According to a hydrogen-like model (on r2SCAN+rVV10's band mass), a Si-on-In substitution in InAs (remark: a hydrogen-like estimate) has an E$_C$ − E$_D$ (HSE06) of 0.00 eV and a min(E$_T$ − E$_V$, E$_C$ − E$_T$) for the deepest defect level in HSE06 of 0.00 eV.

According to the study of a defect in HSE06 (with r2SCAN+rVV10's lattice and size correction), an Al-on-Ge substitution in orthorhombic GeS (space group Pnma, No. 62) has an E$_C$ − E$_D$ (HSE06) of 0.89 eV, a defect acceptor ionization energy E$_A$ − E$_V$ calculated with HSE06 of 0.94 eV and a min(E$_T$ − E$_V$, E$_C$ − E$_T$) for the deepest defect level in HSE06 of 0.80 eV.

According to the study of a defect in HSE06 (with r2SCAN's lattice and size correction), V on Ti's site in LiNbO3-type ZnTiO3 (space group R3c) has an E$_C$ − E$_D$ (HSE06) of 2.53 eV, a defect acceptor ionization energy E$_A$ − E$_V$ calculated with HSE06 of 2.73 eV and a min(E$_T$ − E$_V$, E$_C$ − E$_T$) for the deepest defect level in HSE06 of 2.15 eV.

At the the study of a defect in HSE06 (with r2SCAN's lattice and size correction) level, a Mo-on-Bi substitution in monoclinic Y$_3$BiS$_6$ (space group P2$_1$/m, No. 11) shows an E$_C$ − E$_D$ (HSE06) of 1.66 eV, a defect acceptor ionization energy E$_A$ − E$_V$ calculated with HSE06 of 2.01 eV and a min(E$_T$ − E$_V$, E$_C$ − E$_T$) for the deepest defect level in HSE06 of 0.95 eV.

At the the study of a defect in HSE06 (with r2SCAN's lattice and size correction) level, As on Ge's site in Mg2GeO4 (space group Pnma) shows an E$_C$ − E$_D$ (HSE06) of 1.19 eV, a defect acceptor ionization energy E$_A$ − E$_V$ calculated with HSE06 of 4.35 eV and a min(E$_T$ − E$_V$, E$_C$ − E$_T$) for the deepest defect level in HSE06 of 1.19 eV.

At the the study of a defect in HSE06 (with r2SCAN's lattice and size correction) level, In on Sr's site in SrAl2O4 (space group P63) shows an E$_C$ − E$_D$ (HSE06) of 1.95 eV, a defect acceptor ionization energy E$_A$ − E$_V$ calculated with HSE06 of 3.89 eV and a min(E$_T$ − E$_V$, E$_C$ − E$_T$) for the deepest defect level in HSE06 of 1.95 eV.

At the the study of a defect in HSE06 (with r2SCAN's lattice and size correction) level, a Te-on-Ge substitution in tetragonal Ca$_2$Ge$_7$O$_{16}$ (space group P$\bar{4}$b2, No. 117) shows an E$_C$ − E$_D$ (HSE06) of 2.71 eV and a min(E$_T$ − E$_V$, E$_C$ − E$_T$) for the deepest defect level in HSE06 of 2.39 eV.

At the the study of a defect in HSE06 (with r2SCAN+rVV10's lattice and size correction) level, a Sc-on-Sr substitution in orthorhombic SrIn$_2$Te$_2$Se$_2$ (space group Cccm, No. 66) shows an E$_C$ − E$_D$ (HSE06) of 0.62 eV, a defect acceptor ionization energy E$_A$ − E$_V$ calculated with HSE06 of 2.15 eV and a min(E$_T$ − E$_V$, E$_C$ − E$_T$) for the deepest defect level in HSE06 of 0.62 eV.

According to the study of a defect in HSE06 (with r2SCAN's lattice and size correction), Ru on Ga's site in Ga2GeS (space group I-42d) has an E$_C$ − E$_D$ (HSE06) of 1.09 eV, a defect acceptor ionization energy E$_A$ − E$_V$ calculated with HSE06 of 0.97 eV and a min(E$_T$ − E$_V$, E$_C$ − E$_T$) for the deepest defect level in HSE06 of 0.59 eV.

According to the study of a defect in HSE06 (with r2SCAN's lattice and size correction), a La-on-Ba substitution in triclinic BaTi$_6$O$_{13}$ (space group P$\bar{1}$, No. 2) has an E$_C$ − E$_D$ (HSE06) of 0.67 eV and a min(E$_T$ − E$_V$, E$_C$ − E$_T$) for the deepest defect level in HSE06 of 0.67 eV.

At the the study of a defect in HSE06 (with r2SCAN+rVV10's lattice and size correction) level, interstitial N in monoclinic Tl$_2$HfO$_3$ (space group P2$_1$/m, No. 11) shows an E$_C$ − E$_D$ (HSE06) of 0.64 eV, a defect acceptor ionization energy E$_A$ − E$_V$ calculated with HSE06 of 1.60 eV and a min(E$_T$ − E$_V$, E$_C$ − E$_T$) for the deepest defect level in HSE06 of 0.98 eV.

At the the study of a defect in HSE06 (with r2SCAN+rVV10's lattice and size correction) level, interstitial N in orthorhombic AgGaTeSe (space group I2$_1$2$_1$2$_1$, No. 24) shows an E$_C$ − E$_D$ (HSE06) of 1.19 eV, a defect acceptor ionization energy E$_A$ − E$_V$ calculated with HSE06 of 1.12 eV and a min(E$_T$ − E$_V$, E$_C$ − E$_T$) for the deepest defect level in HSE06 of 0.21 eV.

At the the study of a defect in HSE06 (with r2SCAN's lattice and size correction) level, a native Ca interstitial in calcium-ferrite-type CaGa$_2$O$_4$ (space group Pnma, No. 62) shows an E$_C$ − E$_D$ (HSE06) of 0.65 eV and a min(E$_T$ − E$_V$, E$_C$ − E$_T$) for the deepest defect level in HSE06 of 0.83 eV.

At the the study of a defect in HSE06 (with r2SCAN+rVV10's lattice and size correction) level, Si on Sb's site in SbAsSe3 (space group Pnma) shows an E$_C$ − E$_D$ (HSE06) of 0.11 eV, a defect acceptor ionization energy E$_A$ − E$_V$ calculated with HSE06 of 0.89 eV and a min(E$_T$ − E$_V$, E$_C$ − E$_T$) for the deepest defect level in HSE06 of 0.11 eV.

At the the study of a defect in HSE06 (with r2SCAN+rVV10's lattice and size correction) level, a Ti-on-Bi substitution in monoclinic Bi$_4$Sb$_2$S$_9$ (space group C2/c, No. 15) shows an E$_C$ − E$_D$ (HSE06) of 0.90 eV, a defect acceptor ionization energy E$_A$ − E$_V$ calculated with HSE06 of 1.82 eV and a min(E$_T$ − E$_V$, E$_C$ − E$_T$) for the deepest defect level in HSE06 of 0.90 eV.

At the the study of a defect in HSE06 (with r2SCAN+rVV10's lattice and size correction) level, interstitial Co in monoclinic GaTe shows an E$_C$ − E$_D$ (HSE06) of 0.67 eV, a defect acceptor ionization energy E$_A$ − E$_V$ calculated with HSE06 of 1.54 eV and a min(E$_T$ − E$_V$, E$_C$ − E$_T$) for the deepest defect level in HSE06 of 0.67 eV.

At the a hydrogen-like model (on r2SCAN+rVV10's band mass) level, interstitial Ag in trigonal WSeS (space group P$\bar{3}$m1, No. 164) (remark: a hydrogen-like estimate) shows an E$_C$ − E$_D$ (HSE06) of 0.07 eV and a min(E$_T$ − E$_V$, E$_C$ − E$_T$) for the deepest defect level in HSE06 of 0.07 eV.

According to the study of a defect in HSE06 (with r2SCAN's lattice and size correction), interstitial Co in tetragonal ordered Mg$_{0.5}$Hg$_{0.5}$SiAs$_2$ (space group I$\bar{4}$, No. 82) has an E$_C$ − E$_D$ (HSE06) of 0.29 eV and a min(E$_T$ − E$_V$, E$_C$ − E$_T$) for the deepest defect level in HSE06 of 0.40 eV.

According to the study of a defect in HSE06 (with r2SCAN's lattice and size correction), a Se-on-Sn substitution in tetragonal rutile SnO$_2$ has an E$_C$ − E$_D$ (HSE06) of 1.21 eV and a min(E$_T$ − E$_V$, E$_C$ − E$_T$) for the deepest defect level in HSE06 of 1.21 eV.

According to the study of a defect in HSE06 (with r2SCAN's lattice and size correction), a Lu-on-Ba substitution in rhombohedral Ba$_3$W$_2$O$_9$ (space group R$\bar{3}$c, No. 167) has an E$_C$ − E$_D$ (HSE06) of 1.20 eV, a defect acceptor ionization energy E$_A$ − E$_V$ calculated with HSE06 of 3.92 eV and a min(E$_T$ − E$_V$, E$_C$ − E$_T$) for the deepest defect level in HSE06 of 1.20 eV.

At the the study of a defect in HSE06 (with r2SCAN's lattice and size correction) level, an O vacancy in CaO shows an E$_C$ − E$_D$ (HSE06) of 1.41 eV and a min(E$_T$ − E$_V$, E$_C$ − E$_T$) for the deepest defect level in HSE06 of 2.24 eV.

At the the study of a defect in HSE06 (on r2SCAN's structures) level, a Rh-on-Lu substitution in monoclinic LuBiO$_4$ (space group P2/c, No. 13) shows an E$_C$ − E$_D$ (HSE06) of 0.70 eV and a min(E$_T$ − E$_V$, E$_C$ − E$_T$) for the deepest defect level in HSE06 of 0.70 eV.

According to a hydrogen-like model (on r2SCAN+rVV10's band mass), a S-on-P substitution in InP (remark: a hydrogen-like estimate) has an E$_C$ − E$_D$ (HSE06) of 0.01 eV and a min(E$_T$ − E$_V$, E$_C$ − E$_T$) for the deepest defect level in HSE06 of 0.01 eV.

According to the study of a defect in HSE06 (with r2SCAN+rVV10's lattice and size correction), Sb on Ge's site in Ge8Se7S (space group P-1) has an E$_C$ − E$_D$ (HSE06) of 0.14 eV and a min(E$_T$ − E$_V$, E$_C$ − E$_T$) for the deepest defect level in HSE06 of 0.14 eV.

At the the study of a defect in HSE06 (with r2SCAN's lattice and size correction) level, a W-on-Ge substitution in monoclinic ordered ZnGe$_{0.5}$Si$_{0.5}$N$_2$ (space group P2$_1$, No. 4) shows an E$_C$ − E$_D$ (HSE06) of 0.85 eV and a min(E$_T$ − E$_V$, E$_C$ − E$_T$) for the deepest defect level in HSE06 of 1.91 eV.

At the the study of a defect in HSE06 (with r2SCAN+rVV10's lattice and size correction) level, a Cu-on-Sn substitution in monoclinic K$_2$SnSe$_2$ (space group P2$_1$/c, No. 14) shows an E$_C$ − E$_D$ (HSE06) of 1.20 eV, a defect acceptor ionization energy E$_A$ − E$_V$ calculated with HSE06 of 0.61 eV and a min(E$_T$ − E$_V$, E$_C$ − E$_T$) for the deepest defect level in HSE06 of 0.61 eV.

According to the study of a defect in HSE06 (in r2SCAN's lattice), a Fe-on-Sn substitution in monoclinic SnSiO$_3$ (space group P2/c, No. 13) has an E$_C$ − E$_D$ (HSE06) of 2.86 eV, a defect acceptor ionization energy E$_A$ − E$_V$ calculated with HSE06 of 2.53 eV and a min(E$_T$ − E$_V$, E$_C$ − E$_T$) for the deepest defect level in HSE06 of 0.93 eV.

At the a hydrogen-like model (on r2SCAN+rVV10's band mass) level, a Si-on-Cd substitution in rhombohedral CdInPS (space group R3m, No. 160) (remark: a hydrogen-like estimate) shows an E$_C$ − E$_D$ (HSE06) of 0.01 eV and a min(E$_T$ − E$_V$, E$_C$ − E$_T$) for the deepest defect level in HSE06 of 0.06 eV.

At the the study of a defect in HSE06 (with r2SCAN+rVV10's lattice and size correction) level, a Sb vacancy in monoclinic NdSb$_3$Se$_6$ (space group P2$_1$/m, No. 11) (remark: 4f levels left out) shows an E$_C$ − E$_D$ (HSE06) of 0.79 eV and a defect acceptor ionization energy E$_A$ − E$_V$ calculated with HSE06 of 0.35 eV.

According to a hydrogen-like model (on r2SCAN's band mass), a Sn-on-In substitution in orthorhombic InAl$_2$N$_3$ (space group Cmc2$_1$, No. 36) (remark: a hydrogen-like estimate) has an E$_C$ − E$_D$ (HSE06) of 0.04 eV and a min(E$_T$ − E$_V$, E$_C$ − E$_T$) for the deepest defect level in HSE06 of 0.04 eV.

According to the study of a defect in HSE06 (on r2SCAN's structures), a Ta-on-Zr substitution in triclinic ordered Hf$_{0.25}$Zr$_{0.75}$O$_2$ (space group P1, No. 1) has an E$_C$ − E$_D$ (HSE06) of 0.97 eV, a defect acceptor ionization energy E$_A$ − E$_V$ calculated with HSE06 of 5.05 eV and a min(E$_T$ − E$_V$, E$_C$ − E$_T$) for the deepest defect level in HSE06 of 0.97 eV.

According to the study of a defect in HSE06 (with r2SCAN+rVV10's lattice and size correction), Ru on Bi's site in Bi2Te3 (space group R-3m) has an E$_C$ − E$_D$ (HSE06) of 0.85 eV, a defect acceptor ionization energy E$_A$ − E$_V$ calculated with HSE06 of 0.30 eV and a min(E$_T$ − E$_V$, E$_C$ − E$_T$) for the deepest defect level in HSE06 of 0.30 eV.